Calculated properties

formula  system  method  remark  result
the aqueous cleavage of the Si-O bond of Si(OSiH3)(OH)2-OSiH3 (a cluster model of SiO2) by H2SO4  3 further explicit waters, etchant at 1 mol/L, its parts already together, associative path  r²SCAN-D4/SMD//B3LYP-D4  this method missed its lab check; the change with temperature is unreliable  common logarithm of the transition-state theory (TST) rate per bond per second with 1 molar pre-associated etchant at 80 °C 0.7; common logarithm of the transition-state theory (TST) rate per bond per second with 1 molar pre-associated etchant at 160 °C 1.0
aqueous oxidation of the Si-H bond of Si(SiH3)(PH2)(OH)-H (a cluster model of silicon with phosphorus) by HO2⁻  3 extra explicit H2O, [etchant] = 1 M, multistep oxidation pathway  DLPNO-CCSD(T)/CBS//B3LYP-D4 plus ωB97M-V/SMD solvation  this method missed its lab check; the change with temperature is unreliable  log10 of the reaction rate per bond in 1/s from the Eyring equation at 80 °C with 1 M etchant 5.9
the aqueous cleavage of the Ge-H bond of GeH(GeH3)2-H (a cluster model of germanium) by HF2⁻  2 further explicit waters, etchant at 1 mol/L, direct path with no adduct  ωB97M-V/C-PCM//B3LYP-D4  this method missed its lab check; the change with temperature is unreliable; ωB97M-V's barriers for Ge and SiGe are far above those from measured etch rates  log10 of the reaction rate per bond in 1/s from the Eyring equation at 80 °C with 1 M etchant -9.5
aqueous cleavage of the Si-N bond of SiCl(OH)2-NHSiH3 (a cluster model of nitride with leftover Cl) by HF with H3O⁺  3 additional explicit water molecules, 1 M preassociated etchant, associative pathway  LC-ωPBE-D3(BJ)/SMD//B3LYP-D4  this method missed its lab check; the change with temperature is unreliable; ωB97M-V's Si-N barriers are far below those from measured etch rates  common logarithm of the transition-state theory (TST) rate per bond per second with 1 molar pre-associated etchant at 80 °C 4.3
the aqueous cleavage of the Ga-P bond of Ga(OH)2(H2O)-PH2 (a cluster model of GaP) by HF  6 further explicit waters, etchant at 1 mol/L, a path on which the metal first binds the new group  PBE0-D3(BJ)/SMD//B3LYP-D4  this method missed its lab check; the change with temperature is unreliable; the metal has fewer neighbors than in many solids, so may react far more easily than its film; the metal may hold too few waters; ωB97M-V's barriers on metals are below measured ones  log10 of the reaction rate per bond in 1/s from the Eyring equation at 80 °C with 1 M etchant 3.6
Si–Si bond breaking by F⁻ attack on SiF$_3$-SiH$_3$ in water (cluster model for Si)  associative pathway, 3 additional explicit waters, etchant concentration 1 mol/L  DLPNO-CCSD(T)/CBS//B3LYP-D4 plus ωB97M-V/SMD solvation  this method missed its lab check; the change with temperature is unreliable  log10 of the reaction rate per bond in 1/s from the Eyring equation at 80 °C with 1 M etchant 0.6
aqueous cleavage of the B-O bond of B(OH)2-OSi(OH)3 (a cluster model of borosilicate glass) by OH⁻ with N(CH3)4⁺  3 additional explicit water molecules, 1 M preassociated etchant, associative pathway  LC-ωPBE-D3(BJ)/SMD//B3LYP-D4  this method missed its lab check; the change with temperature is unreliable  common logarithm of the transition-state theory (TST) rate per bond per second with 1 molar pre-associated etchant at 80 °C 7.3
the aqueous cleavage of the Ge-H bond of Ge(OH)3-H by HF2⁻  3 further explicit waters, etchant at 1 mol/L, associative path  DLPNO-CCSD(T)/CBS//B3LYP-D4 plus ωB97M-V/SMD solvation  this method missed its lab check; the change with temperature is unreliable; ωB97M-V's barriers for Ge and SiGe are far above those from measured etch rates  log10 of the reaction rate per bond in 1/s from the Eyring equation at 80 °C with 1 M etchant -7.7
the aqueous cleavage of the Al-O bond of [Al(OH)3-OSi(OH)3]⁻ (a cluster model of a silicate of Al) by water  3 further explicit waters, in pure water, hydrolysis  r²SCAN-D4/SMD//B3LYP-D4  this method missed its lab check; the change with temperature is unreliable; the metal has fewer neighbors than in many solids, so may react far more easily than its film; the metal may hold too few waters; ωB97M-V's barriers on metals are below measured ones; forms with a further bridge, which can be much lower, were left out  per-bond log10 TST rate (rate in s⁻¹) in water alone at T = 80 °C 4.5; per-bond log10 TST rate (rate in s⁻¹) in water alone at T = 160 °C 4.1
aqueous cleavage of the Si-Si bond of Si(SiH3)(CH3)(OH)-SiH3 (a cluster model of silicon with carbon) by F⁻  associative pathway, 3 additional explicit waters, etchant concentration 1 mol/L  PBE0-D3(BJ)/SMD//B3LYP-D4  this method missed its lab check; the change with temperature is unreliable  log10 of the reaction rate per bond in 1/s from the Eyring equation at 80 °C with 1 M etchant 1.3
aqueous Si(OH)$_3$-OSiH$_3$ + HCl reaction (Si–O cleavage, SiO$_2$ cluster model)  3 additional explicit water molecules, 1 M preassociated etchant, associative pathway  DLPNO-CCSD(T)/CBS//B3LYP-D4 plus ωB97M-V/SMD solvation  this method missed its lab check; the change with temperature is unreliable  common logarithm of the transition-state theory (TST) rate per bond per second with 1 molar pre-associated etchant at 80 °C -1.4
the aqueous cleavage of the Si-N bond of SiH2(NH2)-NHSiH3 (a cluster model of hydrogen-rich nitride or polysilazane) by acid hydrolysis with H3O⁺  3 further explicit waters, etchant at 1 mol/L, associative path  r²SCAN-D4/SMD//B3LYP-D4  this method missed its lab check; the change with temperature is unreliable; probably overstates the barrier, as another protonated group would leave first; rough, as its top isn't a saddle; ωB97M-V's Si-N barriers are far below those from measured etch rates  log10 of the reaction rate per bond in 1/s from the Eyring equation at 80 °C with 1 M etchant 9.2; log10 of the reaction rate per bond in 1/s from the Eyring equation at 160 °C with 1 M etchant 9.9
Si nitride Si-N scission by H$_3$PO$_4$ (Si(OH)$_3$-NH$_2$ cluster, aqueous phase)  1 further explicit water, etchant at 1 mol/L, associative path  LC-ωPBE-D3(BJ)/SMD//B3LYP-D4  this method missed its lab check; the change with temperature is unreliable; ωB97M-V's Si-N barriers are far below those from measured etch rates  log10 of the reaction rate per bond in 1/s from the Eyring equation at 80 °C with 1 M etchant 8.6; log10 of the reaction rate per bond in 1/s from the Eyring equation at 160 °C with 1 M etchant 9.6
H$_3$O⁺-promoted hydrolysis of the Si–N bond of the Si3N4 model cluster Si(OH)$_3$-NH$_2$ in water  1 further explicit water, etchant at 1 mol/L, associative path  PBE0-D3(BJ)/SMD//B3LYP-D4  this method missed its lab check; the change with temperature is unreliable; with so few waters the separated reactants lie too high, so the etchant seems too reactive; ωB97M-V's Si-N barriers are far below those from measured etch rates  log10 of the reaction rate per bond in 1/s from the Eyring equation at 80 °C with 1 M etchant 6.8; log10 of the reaction rate per bond in 1/s from the Eyring equation at 160 °C with 1 M etchant 8.0
the aqueous cleavage of the Si-H bond of Si-H at a corner of a ten-atom cage cut from silicon and capped with H, as on a (111) face (a cluster model of silicon) by OH⁻  3 further explicit waters, etchant at 1 mol/L, associative path  ωB97M-V/C-PCM//B3LYP-D4  this method missed its lab check; the change with temperature is unreliable  log10 of the reaction rate per bond in 1/s from the Eyring equation at 80 °C with 1 M etchant -2.2
water attack on cluster-modeled GeSn (Ge(OH)$_3$-SnH$_3$) with Ge-Sn bond rupture in aqueous solution  associative pathway in pure water, 3 extra explicit H2O  ωB97M-V/C-PCM//B3LYP-D4  this method missed its lab check; the change with temperature is unreliable  per-bond log10 TST rate (rate in s⁻¹) in water alone at T = 80 °C -8.5; per-bond log10 TST rate (rate in s⁻¹) in water alone at T = 160 °C -6.1
the aqueous cleavage of the Si-Ge bond of SiH2(OH)-Ge(SiH3)3 (a cluster model of SiGe) by water  3 further explicit waters, in pure water, associative path  r²SCAN-D4/SMD//B3LYP-D4  this method missed its lab check; the change with temperature is unreliable; ωB97M-V's barriers for Ge and SiGe are far above those from measured etch rates  per-bond log10 TST rate (rate in s⁻¹) in water alone at T = 80 °C 4.3; per-bond log10 TST rate (rate in s⁻¹) in water alone at T = 160 °C 4.5
aqueous oxidation of the Si-B bond of Si(OH)3-BH3⁻ (a cluster model of boron-doped silicon) by peracetic acid  oxidation in a single elementary step, 1 molar etchant, 3 more waters included explicitly  PBE0-D3(BJ)/SMD//B3LYP-D4  this method missed its lab check; the change with temperature is unreliable  log10 of the reaction rate per bond in 1/s from the Eyring equation at 80 °C with 1 M etchant -1.6
the aqueous cleavage of the Si-N bond of Si(NH2)2-NH in the ring Si(NH2)2NH(SiH2NH) (a cluster model of silicon nitride) by HF  3 further explicit waters, etchant at 1 mol/L, associative path  DLPNO-CCSD(T)/CBS//B3LYP-D4 plus ωB97M-V/SMD solvation  this method missed its lab check; the change with temperature is unreliable; probably overstates the barrier, as another protonated group would leave first; ωB97M-V's Si-N barriers are far below those from measured etch rates  log10 of the reaction rate per bond in 1/s from the Eyring equation at 80 °C with 1 M etchant 8.9
HF$_2$⁻ attack on a GaF$_2$(H$_2$O)-OGa(OH)$_2$(H$_2$O) cluster representing Ga$_2$O$_3$ with Ga–O bond rupture in aqueous medium  3 additional explicit waters, etchant concentration 1 mol/L, via initial coordination of the entering group to the metal  LC-ωPBE-D3(BJ)/SMD//B3LYP-D4  this method missed its lab check; the change with temperature is unreliable; the metal has fewer neighbors than in many solids, so may react far more easily than its film; the metal may hold too few waters; ωB97M-V's barriers on metals are below measured ones; forms with a further bridge, which can be much lower, were left out  log10 of the reaction rate per bond in 1/s from the Eyring equation at 80 °C with 1 M etchant 8.7
aqueous-phase reaction GeH(SiH$_3$)$_2$-GeH$_3$ + F⁻ (Ge–Ge cleavage, SiGe cluster model)  3 additional explicit water molecules, 1 M etchant, direct pathway without adduct formation  r²SCAN-D4/SMD//B3LYP-D4  this method missed its lab check; the change with temperature is unreliable; ωB97M-V's barriers for Ge and SiGe are far above those from measured etch rates  log10 of the reaction rate per bond in 1/s from the Eyring equation at 80 °C with 1 M etchant -11.5
aqueous In(OH)$_2$(H$_2$O)-PH$_2$ + HF reaction (In–P cleavage, InP cluster model)  no further explicit waters, etchant at 1 mol/L, a path on which the metal first binds the new group  ωB97M-V/C-PCM//B3LYP-D4  this method missed its lab check; the change with temperature is unreliable; the metal has fewer neighbors than in many solids, so may react far more easily than its film; the metal may hold too few waters; ωB97M-V's barriers on metals are below measured ones  log10 of the reaction rate per bond in 1/s from the Eyring equation at 80 °C with 1 M etchant -4.2
Si nitride Si-N scission by HCl (Si(NH$_2$)$_2$(OH)-NHSiH$_3$ cluster, aqueous phase)  3 additional explicit water molecules, 1 M preassociated etchant, associative pathway  DLPNO-CCSD(T)/CBS//B3LYP-D4 plus ωB97M-V/SMD solvation  this method missed its lab check; the change with temperature is unreliable; probably overstates the barrier, as another protonated group would leave first; ωB97M-V's Si-N barriers are far below those from measured etch rates  common logarithm of the transition-state theory (TST) rate per bond per second with 1 molar pre-associated etchant at 80 °C -3.7
aqueous-phase P–F bond scission of [PH(O)$_2$-F]⁻ by OH⁻  3 additional explicit water molecules, 1 M etchant, direct pathway without adduct formation  ωB97M-V/C-PCM//B3LYP-D4  this method missed its lab check; the change with temperature is unreliable; continuum solvation is poor at so high a charge  log10 of the reaction rate per bond in 1/s from the Eyring equation at 80 °C with 1 M etchant -1.5